Computed values

- dissociation of adsorbed MoF$_5$ into adsorbed MoF$_4$ and F on C$_2$H$_5$-precovered Mo(110) (3.6 C$_2$H$_5$ per nm²), surface cell area 1.12 nm²: r²SCAN+rVV10//rev-vdW-DF2 (remark: the same calculation in rev-vdW-DF2 missed its lab check on clean surfaces' barriers) transition-state energy referenced to the vapour-phase reactant -4.56 eV
- reaction Ru(EtCp)(dmpd)* → Ru(CH3C(CH2)CHC(CH2)CH2)(EtCp)* + H* on Ru(10-15) precovered with 5.9 NH per nm², 1.69 nm² cell, dmpd: 2,4-dimethylpentadienyl: optB88-vdW//rev-vdW-DF2 (remark: the same calculation in rev-vdW-DF2 missed its lab check on clean surfaces' barriers; the barrier may be far too high, as the path may not begin at the reactant's lowest pose; the layer rearranges into a higher form than its reference, and a lower one may exist; the search may have missed a lower arrangement of the layer) transition-state energy referenced to the vapour-phase reactant -0.70 eV
- elementary step CH$_3$CH$_2$OH* → CH$_3$CHOH* + H* on the Rh(111) surface precovered by 2.5 Me-amd nm⁻², 1.57 nm² cell, Me-amd: N,N'-dimethylacetamidinate: optB88-vdW//rev-vdW-DF2 (remark: the same calculation in rev-vdW-DF2 missed its lab check on clean surfaces' barriers; any barrier to entering the layer is left out) transition-state energy referenced to the vapour-phase reactant -0.06 eV
- the reaction Ir(MeCp)(cod)* → Ir(MeCp)* + cod* on Ir(211) precovered with 7.7 O per nm², 1.82 nm² cell, cod: 1,5-cyclooctadiene: optB88-vdW//rev-vdW-DF2 (remark: the same calculation in rev-vdW-DF2 missed its lab check on clean surfaces' barriers; DFT didn't follow the whole path) transition-state energy referenced to the vapour-phase reactant -1.56 eV